Within ωB97M-V/SMD//B3LYP-D4, the fourth transition state in the aqueous cleavage of the Si-N bond of Si(NHSiH3)2(NH2)-NH2 (a cluster model of silicon nitride) by water (helped by H2PO4⁻) (3 further explicit waters, etchant at 1 mol/L, associative path; at this point: H transfer) is found to have a Si–N(leaving group) Wiberg bond index of 0.43, an IAO partial charge of the central Si of 1.70 e and an intrinsic atomic orbital (IAO) charge of the departing nitrogen of -0.75 e.
Within ωB97M-V/SMD//B3LYP-D4, the fourth transition state in the aqueous cleavage of the Si-N bond of Si(NHSiH3)(NH2)2-NHSiH3 (a cluster model of silicon nitride) by HF2⁻ (3 further explicit waters, etchant at 1 mol/L, associative path; at this point: Si-N breaks) is found to have a Si–N(leaving group) Wiberg bond index of 0.10, an IAO partial charge of the central Si of 1.83 e and an intrinsic atomic orbital (IAO) charge of the departing nitrogen of -1.01 e.
Within ωB97M-V/SMD//B3LYP-D4, the third transition state in the aqueous cleavage of the Si-N bond of Si(CH3)(NH2)2-NHSiH3 (a cluster model of SiCN) by water (3 further explicit waters, in pure water, associative path; at this point: H transfer) is found to have a Si–N(leaving group) Wiberg bond index of 0.36, an IAO partial charge of the central Si of 1.66 e and an intrinsic atomic orbital (IAO) charge of the departing nitrogen of -0.94 e.
Within ωB97M-V/SMD//B3LYP-D4, the third transition state in the aqueous cleavage of the Si-N bond of Si(NHSiH3)2F-NHSiH3 (a cluster model of silicon nitride) by F⁻ (3 further explicit waters, etchant at 1 mol/L, associative path; at this point: Si-F forms) is found to have a Si–N(leaving group) Wiberg bond index of 0.66, an IAO partial charge of the central Si of 1.79 e, an intrinsic atomic orbital (IAO) charge of the departing nitrogen of -1.20 e and a WBI(Si–F, forming) of 0.19.
Within ωB97M-V/SMD//B3LYP-D4, the second transition state in the aqueous cleavage of the Si-N bond of Si(NH2)-NH at a corner of the cage Si4(NH)6, whose other corners bear H (a cluster model of silicon nitride) by water (3 further explicit waters, in pure water, associative path; at this point: Si-N breaks) is found to have a Si–N(leaving group) Wiberg bond index of 0.27, an IAO partial charge of the central Si of 1.70 e and an intrinsic atomic orbital (IAO) charge of the departing nitrogen of -0.97 e.
the second transition state for Si-N bond cleavage in the silicon nitride cluster model Si(NH2)(OH)2-NHSiH3 by HF in water (3 further explicit waters, etchant at 1 mol/L, associative path; at this point: H transfer) was studied in ωB97M-V/SMD//B3LYP-D4, where its Si–N(leaving group) Wiberg bond index equals 0.53, its IAO partial charge of the central Si equals 1.87 e and its intrinsic atomic orbital (IAO) charge of the departing nitrogen equals -1.03 e.
the fifth transition state in the aqueous cleavage of the Si-N bond of Si(NH2)2-NH in the ring Si(NH2)2NH(SiH2NH)2 (a cluster model of silicon nitride) by water (helped by H3PO4) (3 further explicit waters, etchant at 1 mol/L, associative path; at this point: Si-N breaks) was studied in ωB97M-V/SMD//B3LYP-D4, where its Si–N(leaving group) Wiberg bond index equals 0.19, its IAO partial charge of the central Si equals 1.78 e and its intrinsic atomic orbital (IAO) charge of the departing nitrogen equals -0.98 e.
the first transition state in the aqueous cleavage of the Si-N bond of Si(NHSiH3)2F-NHSiH3 (a cluster model of silicon nitride) by water (helped by F⁻) (3 further explicit waters, etchant at 1 mol/L, associative path; at this point: Si-O forms and H transfer) was studied in ωB97M-V/SMD//B3LYP-D4, where its Si–N(leaving group) Wiberg bond index equals 0.78, its IAO partial charge of the central Si equals 1.82 e, its intrinsic atomic orbital (IAO) charge of the departing nitrogen equals -1.19 e and its WBI(Si–O, forming) equals 0.12.
the second intermediate in the aqueous cleavage of the Si-N bond of SiH3-NHSiH3 (a cluster model of hydrogen-rich nitride or polysilazane) by water (3 further explicit waters, in pure water, associative path; at this point: adduct) was studied in ωB97M-V/SMD//B3LYP-D4, where its Si–N(leaving group) Wiberg bond index equals 0.42, its IAO partial charge of the central Si equals 1.02 e and its intrinsic atomic orbital (IAO) charge of the departing nitrogen equals -0.93 e.
the first intermediate of Si-N bond cleavage by HF in the silicon nitride cluster model Si(OH)F2-NHSiH3 in water (3 further explicit waters, etchant at 1 mol/L, associative path; at this point: adduct) was studied in ωB97M-V/SMD//B3LYP-D4, where its Si–N(leaving group) Wiberg bond index equals 0.77, its IAO partial charge of the central Si equals 1.96 e and its intrinsic atomic orbital (IAO) charge of the departing nitrogen equals -1.20 e.
the second transition state in the aqueous cleavage of the Si-N bond of Si(OH)3-NH2 (a cluster model of silicon nitride) by two HF (3 further explicit waters, etchant at 1 mol/L, its parts already together, associative path; at this point: Si-N breaks) was studied in ωB97M-V/SMD//B3LYP-D4, where its Si–N(leaving group) Wiberg bond index equals 0.08, its IAO partial charge of the central Si equals 1.98 e and its intrinsic atomic orbital (IAO) charge of the departing nitrogen equals -0.86 e.
the third transition state in the aqueous cleavage of the Si-N bond of Si(NHSiH3)2(NH2)-NH2 (a cluster model of silicon nitride) by water (helped by H2PO4⁻) (3 further explicit waters, etchant at 1 mol/L, associative path; at this point: Si-O forms) was studied in ωB97M-V/SMD//B3LYP-D4, where its Si–N(leaving group) Wiberg bond index equals 0.47, its IAO partial charge of the central Si equals 1.72 e, its intrinsic atomic orbital (IAO) charge of the departing nitrogen equals -0.76 e and its WBI(Si–O, forming) equals 0.13.
Within ωB97M-V/SMD//B3LYP-D4, the fourth transition state in the aqueous cleavage of the Si-N bond of Si(NHSiH3)2(NH2)-NHSiH3 (a cluster model of silicon nitride) by HF2⁻ (3 further explicit waters, etchant at 1 mol/L, associative path; at this point: Si-N breaks) is found to have a Si–N(leaving group) Wiberg bond index of 0.17, an IAO partial charge of the central Si of 1.80 e and an intrinsic atomic orbital (IAO) charge of the departing nitrogen of -1.00 e.
Within ωB97M-V/SMD//B3LYP-D4, the first intermediate of Si-N bond cleavage by H2SO4 in the silicon nitride cluster model Si(NHSiH3)3-NH2 in water (3 further explicit waters, etchant at 1 mol/L, its parts already together, associative path; at this point: adduct) is found to have a Si–N(leaving group) Wiberg bond index of 0.42, an IAO partial charge of the central Si of 1.70 e, an intrinsic atomic orbital (IAO) charge of the departing nitrogen of -0.76 e and a Wiberg bond order (WBO) of the new silicon–oxygen bond of 0.46.
the second transition state in the aqueous cleavage of the Si-N bond of Si(NH2)2F-NHSiH3 (a cluster model of silicon nitride) by water (3 further explicit waters, in pure water, associative path; at this point: 3 H transfers) was studied in ωB97M-V/SMD//B3LYP-D4, where its Si–N(leaving group) Wiberg bond index equals 0.74, its IAO partial charge of the central Si equals 1.79 e and its intrinsic atomic orbital (IAO) charge of the departing nitrogen equals -1.18 e.
Within ωB97M-V/SMD//B3LYP-D4, Si(OH)3-NH2 (silicon nitride cluster model) + NH2O⁻ in water at the first intermediate of Si-N cleavage (3 further explicit waters, etchant at 1 mol/L, associative path; at this point: adduct) is found to have a Si–N(leaving group) Wiberg bond index of 0.70, an IAO partial charge of the central Si of 1.82 e and an intrinsic atomic orbital (IAO) charge of the departing nitrogen of -1.01 e.
Within ωB97M-V/SMD//B3LYP-D4, the first transition state in the aqueous cleavage of the Si-N bond of Si(NH2)3-NHSiH3 (a cluster model of silicon nitride) by water (helped by F⁻) (3 further explicit waters, etchant at 1 mol/L, associative path; at this point: Si-O forms and 2 H transfers) is found to have a Si–N(leaving group) Wiberg bond index of 0.73, an IAO partial charge of the central Si of 1.70 e, an intrinsic atomic orbital (IAO) charge of the departing nitrogen of -1.18 e and a WBI(Si–O, forming) of 0.44.
the fourth transition state in the aqueous cleavage of the Si-N bond of Si(NH2)2(OH)-NHSiH3 (a cluster model of silicon nitride) by water (3 further explicit waters, in pure water, associative path; at this point: H transfer) was studied in ωB97M-V/SMD//B3LYP-D4, where its Si–N(leaving group) Wiberg bond index equals 0.38, its IAO partial charge of the central Si equals 1.76 e and its intrinsic atomic orbital (IAO) charge of the departing nitrogen equals -0.94 e.
Within ωB97M-V/SMD//B3LYP-D4, the second transition state in the aqueous cleavage of the Si-N bond of SiF3-NHSiH3 (a cluster model of silicon nitride) by OH⁻ (3 further explicit waters, etchant at 1 mol/L, associative path; at this point: H transfer) is found to have a Si–N(leaving group) Wiberg bond index of 0.51, an IAO partial charge of the central Si of 1.98 e and an intrinsic atomic orbital (IAO) charge of the departing nitrogen of -1.05 e.
the second transition state in the aqueous cleavage of the Si-N bond of Si(NH2)3-NH2 (a cluster model of silicon nitride) by acid hydrolysis with H3O⁺ (3 further explicit waters, etchant at 1 mol/L, associative path; at this point: 3 H transfers) was studied in ωB97M-V/SMD//B3LYP-D4, where its Si–N(leaving group) Wiberg bond index equals 0.39, its IAO partial charge of the central Si equals 1.72 e and its intrinsic atomic orbital (IAO) charge of the departing nitrogen equals -0.77 e.
the second transition state in the aqueous cleavage of the Si-N bond of Si(NH2)(OH)2-NHSiH3 (a cluster model of silicon nitride) by water (3 further explicit waters, in pure water, associative path; at this point: H transfer) was studied in ωB97M-V/SMD//B3LYP-D4, where its Si–N(leaving group) Wiberg bond index equals 0.52, its IAO partial charge of the central Si equals 1.82 e and its intrinsic atomic orbital (IAO) charge of the departing nitrogen equals -1.04 e.
the first intermediate in the aqueous cleavage of the Si-N bond of Si(OH)3-NHSiH3 (a cluster model of silicon nitride) by OH⁻ (3 further explicit waters, etchant at 1 mol/L, associative path; at this point: adduct) was studied in ωB97M-V/SMD//B3LYP-D4, where its Si–N(leaving group) Wiberg bond index equals 0.72, its IAO partial charge of the central Si equals 1.82 e and its intrinsic atomic orbital (IAO) charge of the departing nitrogen equals -1.19 e.
the first transition state in the aqueous cleavage of the Si-N bond of Si(NH2)3-NH2 (a cluster model of silicon nitride) by acid hydrolysis with H3O⁺ (3 further explicit waters, etchant at 1 mol/L, associative path; at this point: Si-O forms) was studied in ωB97M-V/SMD//B3LYP-D4, where its Si–N(leaving group) Wiberg bond index equals 0.49, its IAO partial charge of the central Si equals 1.76 e, its intrinsic atomic orbital (IAO) charge of the departing nitrogen equals -0.77 e and its WBI(Si–O, forming) equals 0.17.
Within ωB97M-V/SMD//B3LYP-D4, the second transition state in the aqueous cleavage of the Si-N bond of SiF3-NHSiH3 (a cluster model of silicon nitride) by HF2⁻ with NH4⁺ (3 further explicit waters, etchant at 1 mol/L, its parts already together, associative path; at this point: 2 H transfers) is found to have a Si–N(leaving group) Wiberg bond index of 0.64, an IAO partial charge of the central Si of 2.03 e and an intrinsic atomic orbital (IAO) charge of the departing nitrogen of -1.08 e.
Within ωB97M-V/SMD//B3LYP-D4, the first transition state in the aqueous cleavage of the Si-N bond of Si(NHSiH3)(NH2)2-NH2 (a cluster model of silicon nitride) by acid hydrolysis with H3O⁺ (3 further explicit waters, etchant at 1 mol/L, associative path; at this point: Si-O forms) is found to have a Si–N(leaving group) Wiberg bond index of 0.50, an IAO partial charge of the central Si of 1.74 e, an intrinsic atomic orbital (IAO) charge of the departing nitrogen of -0.77 e and a WBI(Si–O, forming) of 0.16.
Within ωB97M-V/SMD//B3LYP-D4, the second transition state for Si-N bond cleavage in the silicon nitride cluster model Si(NHSiH3)(OH)2-NHSiH3 by H3PO4 in water (3 further explicit waters, etchant at 1 mol/L, associative path; at this point: Si-N breaks) is found to have a Si–N(leaving group) Wiberg bond index of 0.14, an IAO partial charge of the central Si of 1.84 e and an intrinsic atomic orbital (IAO) charge of the departing nitrogen of -0.99 e.
Within ωB97M-V/SMD//B3LYP-D4, the second transition state in the aqueous cleavage of the Si-N bond of Si(NH2)2F-NHSiH3 (a cluster model of silicon nitride) by NH2O⁻ (3 further explicit waters, etchant at 1 mol/L, associative path; at this point: H transfer) is found to have a Si–N(leaving group) Wiberg bond index of 0.74, an IAO partial charge of the central Si of 1.79 e and an intrinsic atomic orbital (IAO) charge of the departing nitrogen of -1.18 e.
Within ωB97M-V/SMD//B3LYP-D4, the fifth intermediate in the aqueous cleavage of the Si-N bond of Si(NH2)2F-NH2 (a cluster model of silicon nitride) by H3PO4 (3 further explicit waters, etchant at 1 mol/L, associative path; at this point: adduct) is found to have a Si–N(leaving group) Wiberg bond index of 0.46, an IAO partial charge of the central Si of 1.83 e and an intrinsic atomic orbital (IAO) charge of the departing nitrogen of -0.76 e.
Within ωB97M-V/SMD//B3LYP-D4, the third transition state in the aqueous cleavage of the Si-N bond of Si(CH3)(NH2)2-NHSiH3 (a cluster model of SiCN) by F⁻ (3 further explicit waters, etchant at 1 mol/L, associative path; at this point: Si-N breaks) is found to have a Si–N(leaving group) Wiberg bond index of 0.18, an IAO partial charge of the central Si of 1.75 e and an intrinsic atomic orbital (IAO) charge of the departing nitrogen of -1.00 e.
Within ωB97M-V/SMD//B3LYP-D4, the intermediate in the aqueous cleavage of the Si-N bond of Si(NHSiH3)2(OH)-NHSiH3 (a cluster model of silicon nitride) by HF2⁻ with NH4⁺ (3 further explicit waters, etchant at 1 mol/L, its parts already together, associative path; at this point: adduct) is found to have a Si–N(leaving group) Wiberg bond index of 0.43, an IAO partial charge of the central Si of 1.78 e, an intrinsic atomic orbital (IAO) charge of the departing nitrogen of -0.95 e and a Wiberg bond order (WBO) of the new silicon–fluorine bond of 0.46.
Within ωB97M-V/SMD//B3LYP-D4, the third intermediate in the aqueous cleavage of the Si-N bond of Si(OH)2-NH in the ring Si(OH)2NH(SiH2NH)2 (a cluster model of silicon nitride) by water (helped by H3PO4) (3 further explicit waters, etchant at 1 mol/L, associative path; at this point: adduct) is found to have a Si–N(leaving group) Wiberg bond index of 0.53, an IAO partial charge of the central Si of 1.83 e and an intrinsic atomic orbital (IAO) charge of the departing nitrogen of -0.97 e.
the fourth intermediate in the aqueous cleavage of the Si-N bond of Si(NH2)3-NHSi(OH)3 (a cluster model of silicon nitride) by acid hydrolysis with H3O⁺ (3 further explicit waters, etchant at 1 mol/L, associative path; at this point: adduct) was studied in ωB97M-V/SMD//B3LYP-D4, where its Si–N(leaving group) Wiberg bond index equals 0.55, its IAO partial charge of the central Si equals 1.75 e, its intrinsic atomic orbital (IAO) charge of the departing nitrogen equals -0.98 e and its Wiberg bond order (WBO) of the new silicon–oxygen bond equals 0.76.